perovskite CaZrO3, (001) film at +3% biaxial strain, space group Cc, pseudocubic axes a ≤ b; PBEsol on r²SCAN+rVV10 geometries (remark: not checked against measurements); ⟨Z*aa⟩ of Ca 2.44 e; average Ca Born charge Z* parallel to b 2.44 e; mean calcium Born dynamical charge along c 2.40 e; ⟨Z*aa⟩ of Zr 5.54 e; average Zr Born charge Z* parallel to b 5.54 e; mean zirconium Born dynamical charge along c 5.68 e
reaction Ti(CH3CH(CH3)OH)(CH3CH(CH3)O)2(NH2)* → Ti(CH3CH(CH3)O)2(NH2)* + CH3CH(CH3)OH* on N/Ti-terminated TiN(100); rev-vdW-DF2 (remark: this method missed its lab check); forward barrier Ea,fwd, referenced to the adsorbed reactant 0.59 eV
amorphous multicomponent oxide with In, Ga and Zn cations in a mole ratio of 10:1:1, O atom (bonded to 4 In at 2.15 to 2.24 Å), defect-free, quenched sample 3; LAK on r²SCAN geometries (remark: such values missed their lab check; a learned potential made the glass); NQCC C_Q for ¹⁷O 2.36 MHz
(001)-oriented polar orthorhombic Hf0.5Zr0.5O2 (space group Pca2_1) between short-circuited boron-terminated TiB2(0001) electrodes, 8 cation planes thick, ordered alloy, AlB2-type TiB2 strained to fit the film, abrupt single-domain model, polarization counted from cubic fluorite; r²SCAN+rVV10 (remark: not checked against measurements); lower principal epitaxial strain of the electrode on the film (tensile positive) -0.1 %; first principal strain ε1 of the electrode lattice-matched to the film (tension positive) 0.2 %
amorphous In-Ga mixed oxide with a molar In-to-Ga ratio of 2:1, O atom (bonded to 1 In and 2 Ga at 1.81 to 2.08 Å), defect-free, quenched sample 1; HSE06 on r²SCAN geometries (remark: such values missed their lab check; a learned potential made the glass); NQCC C_Q for ¹⁷O 4.99 MHz
m-HfO2 (space group P21/c) with uncompensated oxygen vacancies at 1.56% of oxygen sites, clamped to the polar phase's (111) plane at 0% biaxial strain, in its own lowest orientation, Hf32O63 cell; DFT (LDA) (remark: not checked against measurements; the monoclinic phase is strongly distorted); minimum pseudocubic lattice parameter 5.009 Å; pseudocubic lattice parameter bpc, with apc ≤ bpc ≤ cpc 5.122 Å; longest edge of the pseudocubic cell 5.327 Å
antipolar Pbca HfO2 co-doped with 3.12% V on the cation sublattice and 1.56% N on the anion sublattice, stress-free, one quasi-random Hf31VO63N cell; r²SCAN+rVV10; average volume per cation 32.72 Å^3
the gas-phase dissociative electron attachment e⁻ + InH2(SMe) → InH(SMe) + H⁻; r²SCAN-D4//ωB97X-D3(BJ) (remark: not checked against measurements); 0 K thermochemical threshold energy 2.18 eV
cubic zinc-blende GaN with 4.17% of the cations substituted by Ca and 4.17% by Ti, stress-free, one quasi-random Ga44Ca2Ti2N48 cell; HSE06 on r²SCAN+rVV10 geometries (remark: not checked against measurements); valence-band-edge shift from the wurtzite phase, referenced to the anions 0.44 eV; CBO with respect to the wurtzite phase (anion-aligned, positive if higher than in wurtzite) -0.17 eV
Ta3N5 in Cmcm, interstitial Cl; DFT-HSE06 (remark: a lower state may be missing; this method missed its lab check); (1+/1-) level relative to the valence band maximum 0.93 eV; (1+/1-) level's depth below the conduction band minimum 1.34 eV
beta-silicon nitride, native nitrogen interstitial, charge -2, spin 1/2, about C1 symmetry, nucleus: N with 3 Si at 1.69 to 1.74 Å, 4.23 Å from the atom with the most spin; r²SCAN on HSE06 geometries (remark: this charge is never the stable one; in a test radical the isotropic part was over 25% off the all-electron value); isotropic ¹⁴N hfcc 3.72 MHz; ¹⁴N anisotropic hyperfine constant b (A∥ = a + 2b) 1.18 MHz
(10-14) CoCl2 with one additional CoCl2 unit, reaction Co* + 2 Cl* + pyridine(g) → CoCl2(py)(g) (py = pyridine) at the added Co atom (originally bonded to 4 Cl), 1.49 nm² cell; HSE06-D3(BJ)//r²SCAN+rVV10 (remark: not checked against measurements); overall ΔE per removed atom 0.04 eV
(001)-oriented SrRuO3/P4mm-PbTiO3/SrRuO3 heterostructure with RuO2-terminated electrodes under short-circuit boundary conditions, 17 cation planes thick, ending in PbO, at -1% biaxial strain, cubic perovskite SrRuO3 strained to fit the film, abrupt single-domain model; spin-polarized r²SCAN+rVV10 on geometries relaxed without spin (remark: the same calculation in HSE06 missed its lab check; sensitive to spin; carriers spilled into the film in r2SCAN+rVV10, so barriers and fields reflect a pinned band edge, not the interface); electron barrier Φe at the interface with negative bound polarization charge 1.32 eV; n-type Schottky barrier with polarisation pointing towards the interface -0.09 eV; hole Schottky barrier height with polarization pointing away from the interface 0.68 eV; hole barrier Φh at the interface with positive bound polarization charge 2.09 eV
trigonal Al3 Ni2 in P-3m1, carbon substitutional on aluminum, the 1a Al site; PBEsol + defect scattering theory (remark: not checked against measurements); Δρ0,avg/c in the dilute limit 10.8 μΩ cm per at.%
Ge(100)-(2×1)-H phase with all dimers doubly occupied as H–Ge–Ge–H, band of the symmetric C-H stretch of CH3 bonded to Si (3 modes per cell) at the reacting site after the step Ge-H* + SiMe3(NMe2) → Ge-SiMe3* + HNMe2, 1.3 nm² cell; DFT-PBEsol (remark: not checked against measurements; the product may have lower forms); out-of-plane IR intensity per cell 5.5 km/mol
a Si dangling bond (backed by two N and one O) near the interface of Si2N2O on Si(001), 3.4 Å into the amorphous Si2N2O from interface 2, total charge +1, reaction: Si-H + H on an anion → bare Si + H2; HSE06 + transition-state theory with a kT/h prefactor (remark: one path at one site in one model; the bonds that change differ from those named; the reactants have a lower arrangement; not checked against measurements); log10 of the ZPE-corrected forward rate constant in s⁻¹ at 125 °C 8.6; log10 of the ZPE-corrected forward rate constant in s⁻¹ at 400 °C 10.6
gaseous PbOF2, name: difluorooxolead; B2GP-PLYP-D3(BJ)//ωB97X-D3(BJ) (remark: not checked against measurements; not a one-electron transition, so may not be a spectrum's first strong band); vertical detachment energy of the anion 4.76 eV
NH2/NH3-terminated GaN(0001) (3:1, one adsorbate on each top Ga atom), surface N atom (bonded to 3 H and Ga; donating 3 H bonds to N; level with the surface's top heavy atom; one of 3 alike); PBEsol ΔSCF on r²SCAN+rVV10 geometries (remark: its lab check passed, but had no case like this; the slab has an unscreened polarization field; the slab's own field lowers the top's lines by roughly 0.2 eV against the substrate's); N 1s chemical shift referenced to the substrate's own N 1s line 2.50 eV
rock-salt ZrN in Fm-3m, Ru on Zr's site; DFT-PBEsol (remark: not checked against measurements); V_rel -4.1 Å^3; biaxial strain coefficient of the formation energy, (001) plane, tensile strain positive 110 meV/%; slope of defect formation energy vs. axial tensile strain, uniaxial stress in the [100] direction 46 meV/%
amorphous In-Ga mixed oxide with a molar In-to-Ga ratio of 1:5, O atom (bonded to 1 In and 2 Ga; 3.69 Å from the defect) at an O vacancy holding one H (charge +1; as H on metal; the missing O was bonded to 3 Ga; nearest metals Ga at 1.8 Å, Ga at 2.2 Å, Ga at 2.3 Å, Ga at 2.8 Å and Ga at 3.4 Å); DFT-r2SCAN (remark: such values missed their lab check; a learned potential made the glass); NQCC C_Q for ¹⁷O 4.66 MHz; electric-field-gradient (EFG) asymmetry η 0.88
surface decomposition of CH3OH* to CH3O* + H* on the Si termination of TaSi2(10-12); r²SCAN+rVV10//rev-vdW-DF2 (remark: the same calculation in rev-vdW-DF2 missed its lab check; the surface itself rearranges); forward barrier Ea,fwd, referenced to the adsorbed reactant 0.53 eV; transition-state energy referenced to the vapour-phase reactant -0.15 eV
selenium atom replacing tin in a free-standing 1T-SnSe2 monolayer; dielectric-dependent range-separated hybrid r²SCAN (remark: a charge is only barely stable); stable defect charge q (EF = midgap) 0.00 e; highest thermodynamically stable charge state 2 e; lowest thermodynamically stable charge state 0.00 e
aqueous reaction of water with the SiGe model cluster Si(GeH3)(OH)2-GeH3 that breaks the Si–Ge bond, 3 further explicit waters, in pure water, an alternative to the lowest path found, direct path with no adduct; ωB97M-V/SMD//B3LYP-D4 (remark: this method missed its lab check; ωB97M-V's barriers for Ge and SiGe are far above those from measured etch rates); overall free-energy barrier ΔG‡ (25 °C, largest climb from the reactants or any earlier minimum) 82.7 kJ mol⁻¹
gaseous tricarbonyl(1,3-cyclohexadiene)ruthenium (Ru(chd)(CO)3), O atom (bonded to C; one of 3 alike), isolated molecule; RPBE ΔSCF on r²SCAN+rVV10 geometries (remark: its lab check passed, but lacked some of these elements); O 1s core ionization energy (vacuum-level reference, calibrated using one measured peak) 539.00 eV; O 1s CLS relative to O coordinated to 2 H in an isolated H2O molecule -0.90 eV
unimolecular decomposition of SiHFBrI(g) to SiHFI(g) and Br(g); ωB97M-V//ωB97X-D3(BJ) (remark: not checked against measurements); energy required to break the bond at T = 0 K 3.98 eV
the gas-phase ligand exchange NbCl5 + AlH3 → NbHCl4 + AlH2Cl; PBE0-D3(BJ)//ωB97X-D3(BJ) (remark: not checked against measurements); ΔH_rxn at 298 K -60.0 kJ mol⁻¹
hydrogenated amorphous silicon carbide (SiC:H) with 42% H (modelled as Si40C44H60), one CH4 molecule, at one cell's lowest site, centred 2.24 Å from the nearest atom of the undisturbed glass, closest contact H to H 2.03 Å; PBE0-D3(BJ) on r²SCAN+rVV10 geometries (remark: not checked against measurements; the glass is a bond-switching model); incorporation energy E_inc (free-gas reference, negative means bound) 0.03 eV
In at the coincidence heterointerface formed by Ta-terminated trigonal Ta2N(0001) and Cu(111), one solute atom per 0.72 nm², matched at 13:9 surface cells, rotated by 13.9°, Ta2N strained by -1.2% and -1.2%; DFT-PBEsol (remark: the same calculation in r2SCAN missed its lab check; an idealized interface, with no sites tried inside the Ta2N; the conductor would break within itself first); Rice-Wang ΔW_sep per solute, solute retained on the cleaved Cu surface (< 0 embrittling) -0.94 eV
W segregant at the O-terminated Mo(110)/SiO2(0001) coincidence interface (SiO2 as α-quartz), most stable site, one solute atom per 1.19 nm², matched at 17:6 surface cells, rotated by 4.7°, SiO2 strained by -0.9% and -4.3%; DFT-r2SCAN (remark: an idealized interface, with no sites tried inside the SiO2; the partner has distorted); shortest W–Mo interatomic distance involving the solute 2.72 Å; Bader charge of the W solute -0.12 e; Voronoi volume VV of solute W 15.5 Å^3
bare (111) facet of bixbyite-structured Y2O3, reaction Y* + SiF4(g) → [1 Si in Y's place, with 1 F adsorbed]* + YF3(g) at a top Y atom (originally bonded to 5 O), 1.94 nm² cell; rev-vdW-DF2//r²SCAN+rVV10 (remark: not checked against measurements); reaction energy ΔE of the surface conversion 0.37 eV
gas-phase DI process e⁻ + Sn(O2CH) → Sn + O2CH⁺ + 2e⁻ accompanied by isomerization of the fragment ion; PBE0-D3(BJ)//ωB97X-D3(BJ) (remark: not checked against measurements; an atom's spin-orbit lowering may be too small); 0 K thermochemical threshold energy 11.64 eV
aqueous-phase ligand exchange between [GeF4(H2O)2] and F⁻ yielding [GeF5(H2O)]⁻ + H2O; ωB97M-V/SMD//B3LYP-D4 with 12 explicit outer waters (remark: this method missed its lab check; the method's mean absolute error on like measurements is 1.8 log units); log10 of the association constant at 25 °C 1.0; standard free energy of reaction (ΔG°_r, 25 °C) -5.8 kJ mol⁻¹